Calculations on Pb15ZnO16 (Cm, no. 8) with HSE06+D3 yield a net magnetic moment μ of 0.00 μB per atom.
Calculations on ScVSi (P4/nmm) with r2SCAN+rVV10 (remark: the magnetic order is undecided) yield a net magnetic moment μ of 0.20 μB per atom.